[TASK on r2SCAN geometries] InAs (F-43m) with C on 3.7% of the As sites (6.6×10²⁰ cm⁻³), periodic array of neutral dopants, at the undoped r2SCAN+rVV10 lattice, no spin-orbit coupling (remark: the same calculation in HSE06 missed its lab check): calculated ΔEg (undoped host, same hole density, jellium background) = 0.014 eV, blue shift of the absorption edge of the undoped host at the same hole concentration in jellium = 0.416 eV, hole optical mass in the jellium-doped pure host at equal carrier density = 0.467 m0, unscreened Drude plasma frequency of the pure host with equivalent jellium-compensated hole doping = 1.39 eV
[rev-vdW-DF2] step in which adsorbed CHCHCHCH and adsorbed O react to give adsorbed CHCHCHC and adsorbed OH on Ru(0001) (remark: this method missed its lab check): barrier height from the separately adsorbed reactants = 1.47 eV
[RPBE//rev-vdW-DF2] loss of one ligand from Rh(acac)2* to give Rh(acac)* + acac* on Rh(111), acac: acetylacetonate (remark: this method puts whole depositions too far uphill): ΔEr (each adsorbed species calculated separately) = 0.25 eV
[rev-vdW-DF2] elementary step HCO* → CO* + H* at the Co/Si-terminated (110) surface of CoSi2 (remark: not checked against measurements): ΔEr (each adsorbed species calculated separately) = -0.49 eV
[r2SCAN meta-GGA] Sb substituting for Si at the tetragonal MoSi2(110)/Ti-terminated TiN(111) coincidence interface, one impurity atom per 0.71 nm², near-coincidence match of 4:9 surface cells, in-plane rotation 0.1°, misfit accommodated by straining TiN 0.9% and 0.6% (remark: not checked against measurements; an idealized interface, with no sites tried inside the TiN; the conductor would break within itself first): energy of segregation to the TiN free surface created by fracture, from a substitutional site in bulk MoSi2 (negative if exothermic) = -3.21 eV
[rev-vdW-DF2] δ-Ni2Si(100) slab with one atom of its terminating Ni plane replaced by Ga, unit cell with b < a < c (remark: this method missed its lab check on pure metals; the clean slab may be magnetic): formation energy of substitutional Ga on the Ni site relative to GaH3(g) − 3/2 H2(g) and ferromagnetic Ni(s) = -1.75 eV
[a collision-limit estimate on ωB97M(2)//PBE0-D3(BJ)] gas-phase reaction Ni(C5Me5)2 → Ni(C5Me5) + C5Me5 (remark: not checked against measurements; a ground state's spin is unsure): log10 of an upper bound on the high-pressure rate constant in s⁻¹ at 200 °C = -20.4, log10 of an upper bound on the high-pressure rate constant in s⁻¹ at 300 °C = -13.0, log10 of an upper bound on the high-pressure rate constant in s⁻¹ at 400 °C = -7.8
[r2SCAN+rVV10] wurtzite GaN doped with Sc (16.7% of all cation sites), with the dopants restricted to alternating c-planes, fully relaxed Ga40Sc8N48 supercell, single-domain (remark: this method missed its lab check): piezoelectric strain constant d33 = 4.9 pm/V, piezoelectric strain constant d31 = -2.2 pm/V, piezoelectric strain constant d15 = -3.8 pm/V, effective piezoelectric coefficient d33,f of a clamped film along c = 3.36 pm/V
[HSE06 hybrid DFT] N on O's site in amorphous InGaZnO4 of low density (4.75 g/cm³), at an O site originally bonded to Ga at 1.83 Å, In at 2.10 Å, In at 2.21 Å (remark: a learned potential made the glass; not checked against measurements, and a related check on crystals missed; one site in one model): (+1/−1) level relative to the valence band maximum = 1.46 eV
[HSE06-D3(BJ)//r2SCAN+rVV10] amorphous SiO2 with 4.1 OH per nm², reaction O-[C5H13O2Si]* + Hf(MeCp)2Me(OMe) → O-Hf(MeCp)2(OMe)* + [C5H13O2Si]Me (Hf(MeCp)2Me(OMe) = methoxo(methyl)bis(methylcyclopentadienyl)hafnium) at a full inhibitor layer of trimethoxy(propyl)silane (bound by Si(nPr)(OMe)3 + H* → SiC5H13O2* + CH4O; 2.8 per nm²), less one molecule per cell,, 1.45 nm² cell (remark: not checked against measurements; a spectator ligand has slipped on or left its metal; one patch of a glass that a learned potential made; the slab has a lower form): reaction energy with the products still adsorbed, referenced to the separated reactants = 0.33 eV
[LAK on r2SCAN geometries] In-Ga-O in the amorphous phase (In:Ga at. ratio 3:1), Ga atom (bonded to 4 O at 1.84 to 1.88 Å), quenched, defect-free, sample ID 4 (remark: such values missed their lab check; a learned potential made the glass): C_Q(⁷¹Ga) = 17.4 MHz
[HSE06 hybrid DFT] monoclinic hafnium oxide, As_O defect, on O bonded to 3 Hf at 2.08 Å on average, magnetization 0 μB per cell at charge +3 and 1 μB per cell at charge +2, not the lowest-energy form at charge +3 (remark: it has rearranged away from the named sites; one charge is never the lowest (negative U); such values missed their lab check): emission FWHM at 0 K for electron capture in charge state +3 = 0.45 eV